Calculated properties

formula	symmetry	theory	remark	result
Ni2AgCuIn2	P3m1	MACE-MPA-0 (machine-learned potential)	without LO-TO splitting	ω$_{max}$(Γ) 191 cm-1
Ni$_{5}$Al$_{4}$Ge	P4/mmm, tetragonal	MACE-MPA-0 (machine-learned potential)	-	volume 12.1 Å³/atom